Computed values

Q: What does rev-vdW-DF2//r²SCAN+rVV10 give for the reaction [C2H3O2]* + Hf(NMe2)4 → NMe2* + [C2H3O2]Hf(NMe2)3* (Hf(NMe2)4 = tetrakis(dimethylamido)hafnium) at a full inhibitor layer of acetic acid (bound by AcOH → C2H3O2* + H*; 3.2 per nm²) on pristine C54-TiSi₂(001) (supercell area of 1.57 nm²) (remark: not checked against measurements; from a constrained structure, not a true saddle; the slab has a lower form)?
A: The TS energy relative to separated reactants is -0.15 eV and the surface reaction barrier starting from the adsorbed state is 0.75 eV.

Q: What does PBEsol ΔSCF on r²SCAN+rVV10 geometries give for a Cl atom (bonded to Al and 2 Ni of the surface) of reacted GaCl3 (split into Cl2Ga (on Al and Ni) and Cl (on Al and Ni)) on clean NiAl(110) (adsorption density 1.08 nm⁻²) (remark: its lab check passed, but had no case like this; other products may be lower)?
A: The Cl 2p3/2 binding energy (referenced to the Fermi level, calibrated to one measured line) is 198.98 eV.

Task: estimate the r²SCAN-D4//ωB97X-D3(BJ) result for the reaction CF₂ClI(g) + e⁻ → CFClI⁺(g) + F(g) + 2e⁻.
Answer: Eth (thermochemical, 0 K) 12.59 eV

Q: What does HSE06-D3//r²SCAN+rVV10 give for RuCp2 adsorbed on hydroxylated monoclinic HfO2(-111), with 2.3 terminal OH, 2.3 bridging OH and 2.3 H2O per nm² (undissociated, 0.76 molecules/nm²) (remark: not checked against measurements)?
A: The adsorption energy, defined as E(adsorbate/surface) − E(surface) − E(free adsorbate) is -0.92 eV.